Simulation summary

[HSE06] orthorhombic AgCu2PS4 in Pmn21, Ag 3d5/2 core level: binding energy relative to the valence band maximum = 365.39 eV
[r2SCAN] monoclinic VP2O7 in P21, O 1s core level, reference: IrO2, in space group 136: binding energy relative to the valence band maximum = 530.46 eV, BE shift = 0.46 eV, initial-state contribution to the binding energy shift = -1.74 eV, screening correction to the initial-state core-level shift = 2.20 eV
[HSE06] cubic Zn3BeTe4 in P-43m, Be 1s core level: binding energy relative to the valence band maximum = 112.43 eV
[r2SCAN] orthorhombic bismuth oxysulfide in Pnnm, O 1s core level, reference: IrO2, in space group 136: binding energy relative to the valence band maximum = 528.66 eV, BE shift = -1.34 eV, initial-state contribution to the binding energy shift = -1.82 eV, screening correction to the initial-state core-level shift = 0.48 eV
[r2SCAN] cubic Ga4Sb3As in P-43m, As 3d core level, reference: arsenic, in space group 166: binding energy relative to the valence band maximum = 40.88 eV, BE shift = -0.82 eV, initial-state contribution to the binding energy shift = -0.93 eV, screening correction to the initial-state core-level shift = 0.11 eV
[HSE06] monoclinic strontium molybdate(IV) in C2/m, Mo 3d5/2 core level: binding energy relative to the valence band maximum = 227.55 eV
[r2SCAN] orthorhombic Gd3RuO7 in Cmc21, O 1s core level, reference: IrO2, in space group 136: binding energy relative to the valence band maximum = 528.08 eV, BE shift = -1.92 eV, initial-state contribution to the binding energy shift = -2.85 eV, screening correction to the initial-state core-level shift = 0.92 eV
[r2SCAN] tetragonal InGaAs2 in I-42d, As 3d core level, reference: arsenic, in space group 166: binding energy relative to the valence band maximum = 40.31 eV, BE shift = -1.39 eV, initial-state contribution to the binding energy shift = -1.61 eV, screening correction to the initial-state core-level shift = 0.22 eV
[r2SCAN] orthorhombic gallium vanadate in Cmcm, Ga 2p core level, reference: gallium, in space group 64: binding energy relative to the valence band maximum = 1115.28 eV, BE shift = -1.12 eV, initial-state contribution to the binding energy shift = -3.13 eV, screening correction to the initial-state core-level shift = 2.02 eV
[r2SCAN] tetragonal Al2SbAs in P-4m2, As 3d core level, reference: arsenic, in space group 166: binding energy relative to the valence band maximum = 40.36 eV, BE shift = -1.34 eV, initial-state contribution to the binding energy shift = -1.80 eV, screening correction to the initial-state core-level shift = 0.46 eV
[HSE06] pyrochlore bismuth stannate, Sn 3d5/2 core level: binding energy relative to the valence band maximum = 481.05 eV
[HSE06] tetragonal SrCu2O2 in I41/amd, Sr 3d5/2 core level: binding energy relative to the valence band maximum = 131.08 eV